Compound; Space group; Theory; Result
Ti₃CoTe; P2₁/m, monoclinic; r2SCAN; "Co-site Vzz 4.70 ×10²¹ V/m²; ηQ(Co) 0.30; absolute value of the nuclear quadrupole coupling constant of cobalt 47.8 MHz; position of the highest-frequency peak in the cobalt NQR spectrum 10.1 MHz; Te-site Vzz 7.44 ×10²¹ V/m²; ηQ(Te) 0.83"
RbTl2YCl6; R3; r2SCAN+rVV10; me* 1.10 m_e
Na₄SeO₅; I4, tetragonal; HSE06; theoretical bandgap energy 3.35 eV
NiS2O6; R3; r2SCAN+U+rVV10; "number of electrons in occupied 3d states per Ni atom 8.2; mean energy of the filled nickel 3d states measured from the valence band edge -2.81 eV; number of electrons in occupied 3p states per S atom 1.7; mean energy of the filled sulfur 3p states measured from the valence band edge -6.85 eV; number of electrons in occupied 2p states per O atom 4.8; mean energy of the filled oxygen 2p states measured from the valence band edge -3.24 eV"
Ba₂SiSe₄; P2₁/c, monoclinic; r2SCAN+rVV10 shifted to the HSE06 gap; "RI (long-wavelength limit) 2.33; ion-clamped dielectric constant 5.44; n at 589 nm 2.46; long-wavelength refractive-index anisotropy 0.027; birefringence at 589 nm 0.031; νd 14"
KAc₂AlO₅; I4/mcm, tetragonal; r2SCAN; "number of electrons in occupied 5f states per Ac atom 0.4; mean energy of the filled actinium 5f states measured from the valence band edge -1.57 eV; number of electrons in occupied 2p states per O atom 4.9; mean energy of the filled oxygen 2p states measured from the valence band edge -1.69 eV"
USn₂F₈; C2/m, monoclinic; r2SCAN+rVV10; "number of electrons in occupied 5p states per Sn atom 0.7; mean energy of the filled tin 5p states measured from the valence band edge -5.67 eV; number of electrons in occupied 2p states per F atom 5.5; mean energy of the filled fluorine 2p states measured from the valence band edge -5.43 eV"
K₃BaPu₂O₉; Cm, monoclinic; r2SCAN; "E above hull 77 meV atom⁻¹; cohesion energy 4.93 eV/atom; ρ 5.75 g/cm3; ΔHf (incl. SOC) -2.555 eV/atom"